Computed values

ordered Hf0.5Zr0.5O2 (Pc), Ta_Hf, polar orthorhombic phase, Hf and Zr in alternate (001) planes, charge -1, spin 1, about C1 symmetry, nucleus: Zr with 7 O at 2.05 to 2.33 Å, 3.36 Å from the atom with the most spin
functional: PBEsol on HSE06 geometries
remark: hardly checked against measurements for such a metal; the isotropic part lacks core polarization
anisotropic component (A∥ − A_iso)/2 of the ⁹¹Zr hyperfine tensor: -0.80 MHz

m-ZrO2, Hf_Zr–O_i, charge -1, spin 1/2, about C1 symmetry, nucleus: Zr with 8 O at 2.07 to 2.33 Å, 2.11 Å from the atom with the most spin
functional: r2SCAN on HSE06 geometries
remark: this charge is never the stable one; the isotropic part lacks core polarization; in a test radical the isotropic part was over 25% off the all-electron value
anisotropic component (A∥ − A_iso)/2 of the ⁹¹Zr hyperfine tensor: 0.35 MHz

zircon-type ZrSiO4, V_O–H_i, charge -2, spin 1/2, about C1 symmetry, nucleus: Zr with 1 H at 1.87 Å and 6 O at 2.23 to 2.66 Å, with the most spin
functional: r2SCAN on HSE06 geometries
remark: hardly checked against measurements for such a metal; the orbital term is left out, and may be large; the isotropic part lacks core polarization; in a test radical the isotropic part was over 25% off the all-electron value
anisotropic component (A∥ − A_iso)/2 of the ⁹¹Zr hyperfine tensor: 11.3 MHz